DFT results

oxygen on a monolayer of Re on Pd(111) at -4% strain; PET-MAD (a learned potential); adsorption energy of oxygen at a coverage of 1/4 ML: -4.13 eV; differential O adsorption energy from 1/4 to 1/2 ML: -4.02 eV; differential adsorption energy of oxygen on going from 1/2 to 1 monolayer: -3.74 eV; perpendicular O vibrational frequency at 1/4 ML: 559 1/cm
phosphorus impurity occupying silicon site 4 in plane 4, surrounded by 4 Si, at an amorphous Ti$_{0.50}$Si$_{0.50}$ contact on silicon (sample 14); r²SCAN (VASP, relaxed); segregation energy relative to the bulk: -0.236 eV; change in electron barrier height (ΔΦ$_B$,n): -0.452 eV; volume expansion caused by the dopant: 0.473 Å³